Task: estimate the LAK result for trigonal ordered BaAl₁.₅Ga₀.₅O₄ (P3) (remark: doubtful: it includes the strain energy of another functional's geometry).
Answer: E_form -3.18 eV atom⁻¹

Q: What does MACE-MPA-0 (machine-learned potential) give for rhombohedral Al₅Ni₂Rh₂Ir (R3m)?
A: The E_form is -0.88 eV atom⁻¹.

Q: What does PET-OMat-S (machine-learned potential) give for tetragonal Co₄MnGe₆ (I4̄2m)?
A: The E_form is -0.14 eV atom⁻¹.

Task: estimate the WC result for tetragonal CuSiP₂ (I4̄2d) (remark: doubtful: it includes the strain energy of another functional's geometry).
Answer: E_form -0.14 eV atom⁻¹

Task: estimate the HSE06+D3(BJ) result for an isolated sheet of monoclinic MoTaS₂Se₂ (P2/m) (1 monolayer) (remark: doubtful: it includes the strain energy of another functional's geometry).
Answer: E_form -0.81 eV atom⁻¹

Q: What does HSE06 hybrid DFT give for orthorhombic Sn₂GaNiAg₂La₃ (Amm2)?
A: The E_form is -0.59 eV atom⁻¹.

Task: estimate the optB88-vdW result for monoclinic ordered RuAl₀.₅Ga₁.₅ (C2) (remark: doubtful: it includes the strain energy of another functional's geometry).
Answer: E_form -0.43 eV atom⁻¹

Task: estimate the HSE06 hybrid DFT result for clinopyroxene FeLiSi₂O₆ (C2/c) (remark: not the ground state).
Answer: E_form -2.54 eV atom⁻¹

Q: What does r2SCAN meta-GGA give for trigonal Al₂Ta₃ZrC₂ (P3m1)?
A: The E_form is -0.66 eV atom⁻¹.

Q: What does r2SCAN-L give for orthorhombic V₅Ge (Cmmm) (remark: doubtful: it includes the strain energy of another functional's geometry)?
A: The E_form is -0.17 eV atom⁻¹.

Q: What does DFT (PBEsol) give for tetragonal ordered Na₀.₅Li₀.₅In₀.₅Ga₀.₅S₂ (I4̄)?
A: The E_form is -0.93 eV atom⁻¹.

Task: estimate the r2SCAN meta-GGA result for tetragonal Ga₁₀NiLa₂ (I4/mmm).
Answer: E_form -0.54 eV atom⁻¹

Task: estimate the MACE-MPA-0 (machine-learned potential) result for hexagonal VMoCr₂N₄ (P6̄m2).
Answer: E_form -0.60 eV atom⁻¹

Task: estimate the r2SCAN+D3(BJ) result for orthorhombic HgCu₂SiSe₂Te₂ (Aem2) (remark: doubtful: it includes the strain energy of another functional's geometry).
Answer: E_form -0.19 eV atom⁻¹

Q: What does SevenNet-0 (machine-learned potential) give for VIr3In2 (P4/mmm)?
A: The E_form is -0.20 eV atom⁻¹.

Q: What does r2SCAN meta-GGA give for rhombohedral AlGa₂Ca₄ (R3̄m)?
A: The E_form is -0.33 eV atom⁻¹.

Task: estimate the SevenNet-l3i5 (machine-learned potential) result for RuCo4NiCu2 (Immm).
Answer: E_form 0.14 eV atom⁻¹

Task: estimate the OFR2 result for tetragonal Ti₂La₃N₆ (I4/mmm) (remark: doubtful: it includes the strain energy of another functional's geometry).
Answer: E_form -1.69 eV atom⁻¹

Task: estimate the MACE-MPA-0 (machine-learned potential) result for ScMoB2 (Amm2).
Answer: E_form -0.59 eV atom⁻¹

Q: What does HSE06 hybrid DFT give for hexagonal Hf₆Sb₂As (P6̄2m) (remark: doubtful: it includes the strain energy of another functional's geometry)?
A: The E_form is -0.66 eV atom⁻¹.

Q: What does HSE06 hybrid DFT give for monoclinic Pd₃Cu₃TiY (Pm)?
A: The E_form is -0.50 eV atom⁻¹.

Task: estimate the OFR2 result for monoclinic CuAuF₆ (P2₁/c) (remark: doubtful: it includes the strain energy of another functional's geometry).
Answer: E_form -1.17 eV atom⁻¹

Q: What does r2SCAN+rVV10 give for δ-Al3Ni2 (P-3m1)?
A: The E_form is -0.63 eV atom⁻¹.
In experiments on Al3Ni2 (P-3m1), the formation enthalpy is -283 kJ/mol (δ, 298 K).

Task: estimate the r2SCAN meta-GGA result for orthorhombic InZnZr₂ (Pmmm).
Answer: E_form -0.34 eV atom⁻¹

Task: estimate the DFT-LDA result for monoclinic GaIn₂P₃ (Cm).
Answer: E_form -0.26 eV atom⁻¹

Task: estimate the r2SCAN+D4 result for triclinic Ag₃Cu₃O₂ (P1) (remark: doubtful: it includes the strain energy of another functional's geometry).
Answer: E_form -0.18 eV atom⁻¹

Task: estimate the r2SCAN meta-GGA result for rhombohedral NiSr₄O₆ (R3̄c).
Answer: E_form -2.50 eV atom⁻¹

Q: What does DFT (PBEsol) give for hexagonal Ga₆Pd₄Ca (P6̄m2)?
A: The E_form is -0.62 eV atom⁻¹.

Task: estimate the r2SCAN meta-GGA result for trigonal Hf₃ScC₂S₂ (P3m1).
Answer: E_form -1.55 eV atom⁻¹

Task: estimate the r2SCAN meta-GGA result for monoclinic WYN₃ (C2/m).
Answer: E_form -1.16 eV atom⁻¹

Task: estimate the rMS-RPBEl result for trigonal ordered Si₀.₅Ge₀.₁₂₅Sn₀.₃₇₅ (P3m1) (remark: doubtful: it includes the strain energy of another functional's geometry).
Answer: E_form 0.17 eV atom⁻¹

Q: What does WC give for monoclinic Zn₂SrCs₂Se₄ (C2/m) (remark: doubtful: it includes the strain energy of another functional's geometry)?
A: The E_form is -1.20 eV atom⁻¹.